First-principles data

Compound & System & Theory & Remark & Result \\
\hline
isolated slab with 3 metal-atom layers built from bulk P21/c ZrO2 in the (-111) orientation & H2O uptake: 4 per 44 Å² per face & HSE06 on r2SCAN+rVV10 geometries & not checked against measurements; some molecules are loosely bound and turn easily; sensitive to the arrangement of H; the k-mesh can miss a band edge & electron affinity (from the bulk band edge, face with the higher vacuum level) 1.12 eV \\
polar o-phase (Pca21) Hf0.5Zr0.5O2 (101) film with 8 layers of metal ions and vacuum on both sides & [001] polar axis, Hf and Zr on alternating atomic planes, HCl adsorbed on both surfaces at 3 per 37 Å² each & r2SCAN+rVV10 & not checked against measurements; it may have no barrier to the lower form; sensitive to the arrangement of H; only metastable; the k-mesh can miss a band edge & electron affinity (from the bulk band edge, polarization's positive face) 4.02 eV; electron affinity (from the bulk band edge, polarization's negative face) 4.51 eV \\
unsupported 5-cation-layer HfO2 (211) slab cleaved from the antipolar Pbca phase & both surfaces with 4 × (2 F in place of one O) per 89 Å² cell each, indexed to a 10.0 Å × 5.2 Å × 5.0 Å cell & one-shot HSE06 on r2SCAN+rVV10 orbitals and geometries & not checked against measurements; the k-mesh can miss a band edge & electron affinity (from the bulk band edge, mean of both faces) 3.02 eV \\
freestanding (001)-oriented rutile GeO2 (P42/mnm) film 10 cation layers thick & (2×2) surface cell of 78 Å², 8 H2O adsorbed per side & one-shot HSE06 on r2SCAN+rVV10 orbitals and geometries & not checked against measurements; sensitive to the arrangement of H; the k-mesh can miss a band edge & electron affinity (from the bulk band edge, mean of both faces) 3.50 eV \\